Computed values

* wurtzite BeTe, under biaxial strain of -1.5% in the (0001) plane: HSEsol computed smallest direct gap 3.642 eV; vs expt.: unstrained BeTe (F-43m): smallest direct gap = 4.1 eV (298 K)